Calculated properties

Within transition-state theory on HSE06-D3(BJ)//r2SCAN+rVV10, the reaction C3H9Si* + NH3 → C3H11NSi + H* at a full inhibitor layer of (dimethylamino)trimethylsilane (bound by SiMe3(NMe2) + H* → SiC3H9* + C2H7N; 2.8 per nm²) on amorphous SiO2 surface bearing 4.1 OH groups per nm² (10 Pa gas pressure, 1.45 nm² cell) (remark: r2SCAN+rVV10 missed its lab check on layers' densities and losses; one patch of a glass that a learned potential made; the slab has a lower form) is found to have an activation energy for reaction out of the adsorbed state from the Arrhenius equation at 250 °C of 1.27 eV, a log10 of the first-order rate constant for reaction of the adsorbed species, in s⁻¹, at 250 °C of -1.7, a log10 of the rate constant of the reverse reaction in s⁻¹ at 250 °C of 3.7, an activation energy from the local Arrhenius slope for gaseous product desorption at 250 °C of 0.84 eV, a log10 of the desorption rate constant of the gaseous product in s⁻¹ at 250 °C of 10.1 and a log10 of the reaction probability per surface collision at 250 °C of -14.6.